Calculated properties

When potassium zinc arsenide (K4ZnAs2) [#166] is calculated with hybrid DFT (HSE06), the computed direct gap Eg^dir is 1.44 eV. We ran hybrid DFT (HSE06) on RbInBr3 [R-3] and found that its computed direct gap Eg^dir is 2.26 eV. We ran hybrid DFT (HSE06) on barium carbonate [#160] and found that its computed direct gap Eg^dir is 6.77 eV. When lithium niobium sulfide (Li3NbS4) [#215] is calculated with hybrid DFT (HSE06), the computed direct gap Eg^dir is 3.35 eV. We ran hybrid DFT (HSE06) on ScTeI [#59] and found that its computed direct gap Eg^dir is 1.35 eV. We ran DFT (r2SCAN) on Ti2SnO5 [P21/c] and found that its computed direct gap Eg^dir is 2.01 eV. When Ge3TeI2Br2 [#164] is calculated with hybrid DFT (HSE06), the computed direct gap Eg^dir is 1.85 eV. When lanthanum gallium hydride (LaGaH6) [#148] is calculated with r2SCANh, the computed direct gap Eg^dir is 3.54 eV and the mass density is 4.63 g/cc.